formula, space group, case, method, remark, result
wurtzite ZnO, P63mc, "Ag on Zn's site next to In on Zn's site, charge 0", r²SCAN, "such values missed their lab check, which had only other elements", "Zn 2p binding energy shift relative to defect-free bulk in the initial-state approximation (single atom 3.6 Å from the defect centre) -0.17 eV; Zn 2p binding energy shift relative to defect-free bulk in the initial-state approximation (single atom 4.0 Å from the defect centre) -0.16 eV; initial-state ΔE_B(Zn 2p) w.r.t. perfect crystal (avg. of 2 atoms at r = 4.2 Å from defect center, lower-valued of 2 site types at this r) -0.17 eV; initial-state Zn 2p core-level binding energy shift relative to the pristine crystal for an atom 4.2 Å from the defect center (higher value of 2 inequivalent site types at that distance) 0.23 eV; initial-state E_B(defective) − E_B(pristine) for Zn 2p, averaged over 2 atoms 4.6 Å from the defect center -0.15 eV"
zincblende zinc selenide, -, "interstitial H atom (Hᵢ), in the q = -1 charge state", r²SCAN, "such values missed their lab check, which had only other elements", "initial-state E_B(defective) − E_B(pristine) for Zn 2p, averaged over 2 atoms 1.8 Å from the defect center -0.74 eV; initial-state E_B(defective) − E_B(pristine) for Zn 2p, averaged over 2 atoms 2.5 Å from the defect center -0.46 eV; initial-state Se 3d core-level binding-energy shift relative to the perfect crystal (single atom 2.9 Å from the defect center, lower value of the 2 inequivalent sites at that distance) -0.67 eV; Se 3d BE(defective) − BE(pristine), initial state only, 4-atom mean for the higher-valued of 2 kinds of site at 2.9 Å from the defect centre -0.44 eV; Se 3d binding energy shift relative to defect-free bulk in the initial-state approximation (single atom 3.0 Å from the defect centre) -0.32 eV; Se 3d binding energy shift relative to defect-free bulk in the initial-state approximation (single atom 4.6 Å from the defect centre) -0.62 eV"